compound	symmetry	case	method	remark	⁶⁹Ga isotropic hyperfine coupling [MHz]	dipolar hyperfine coupling T(⁶⁹Ga) (A∥ = A$_{iso}$ + 2T) [MHz]
wurtzite GaN	P6$_{3}$mc, hexagonal	Na$_{\mathrm{Ga}}$, charge +1, spin 3/2, about C3v symmetry, nucleus: Ga with 4 N at 1.91 to 1.96 Å, 3.35 Å from the atom with the most spin, mean of 3 alike	HSE06	the isotropic part lacks core polarization	-13.2	0.35